Simulation summary

Crystal & Symmetry & Method & Square-wire resistivity ρ (w = 8 nm, T = 300 K, SOC included) [μΩ cm] \\
\hline
Zr5CuPb3 & P63/mcm & PBEsol & 42.9 \\